| compound | space group | functional | result |
|---|---|---|---|
| FeNaKCl4 | P21 | r2SCAN+U+rVV10 | maximum integrated spin magnetization within an atomic sphere 3.49 μ_B; average spin splitting within 1 eV below the valence band maximum 0.003 eV; average spin splitting in the lowest 1 eV of unoccupied states 0.005 eV; relative energy of the lowest-lying non-altermagnetic spin structure (lowest altermagnet taken as zero) -0.1 meV per magnetic atom |
| Pt2CrV | Cmmm | r2SCAN | maximum integrated spin magnetization within an atomic sphere 2.94 μ_B |
| NiMnLa2Si4 | Amm2 | r2SCAN | maximum integrated spin magnetization within an atomic sphere 3.37 μ_B |
| CsMo4O4(P3O10)(P2O7)2 | P-1 | r2SCAN+U | maximum integrated spin magnetization within an atomic sphere 0.44 μ_B |
| Cu2Ca3O4Br2 | I4/mmm | r2SCAN+U+rVV10 | maximum integrated spin magnetization within an atomic sphere 0.57 μ_B |
| CoBa2SbO6 | I4/mmm | r2SCAN+U | maximum integrated spin magnetization within an atomic sphere 2.94 μ_B |
| Nb3FeN | Cmcm | r2SCAN | maximum integrated spin magnetization within an atomic sphere 2.05 μ_B |
| PtCoVNb | Pmmm | r2SCAN | maximum integrated spin magnetization within an atomic sphere 1.34 μ_B |